At the r2SCAN+U+rVV10 level, murdochite-type Ni6MnO8 shows a formation enthalpy of -1.36 eV per atom.
According to r2SCAN+U, a (10-10)-oriented surface of KScMo3O8 (P63mc, #186) has a surface energy per unit area of 0.98 J/m2.